DFT results

Mg$_3$Sb$_2$S (P$\bar{6}$m2) by rev-vdW-DF2 => V/N 28.8 A^3/atom